Computed values

When an O atom (bonded to 1 In, 1 Ga and 1 Zn; to 1 In, 2 Ga and 1 Zn without the defect; 2.38 Å from the defect) at an O vacancy (charge +2; the missing O was bonded to 1 In, 1 Ga and 2 Zn; nearest metals Zn at 1.6 Å, In at 2.3 Å, Zn at 2.3 Å, Ga at 2.7 Å and In at 3.4 Å) in melt-quenched amorphous InGaZnO₄ (quench rate 270 K/ps) is calculated with r2SCAN (remark: such values missed their lab check; a learned potential made the glass), the quadrupole coupling C_Q of ¹⁷O is 4.93 MHz and the field-gradient asymmetry η is 0.18.